Computed values

PBEsol ΔSCF on r2SCAN geometries gives a Hf atom (bonded to 7 O at 2.07 to 2.38 Å and 1 F at 2.61 Å; bonded to the added F; 3.4 Å into the amorphous HfO2 from the electrode's outer plane) at F on O's site (1.9 Å into the amorphous HfO2 from the electrode's outer plane) in a stack of TiN(001)/a-HfO2/TiN(001) stack with 5.2 extra O atoms per nm² (remark: atoms' shifts narrowly missed their lab check; one small model of the interface; the stack has a lower, rebuilt form; the oxide's binding energies are probably too high) a Hf 4f core-level shift relative to the free HfF4 molecule (solid BE from E_F, molecular BE from E_vac) of -8.13 eV.